Computed values

r2SCAN gives substitutional Ag on Al sites at the Σ3 (112)[1-10] STGB in CsCl-structured RuAl (1.15 solute atoms per nm²) (remark: not checked against measurements; a lower, rearranged form isn't counted) a segregation energy from the same sort of site in bulk RuAl (negative if bound) (most stable site) of -0.63 eV.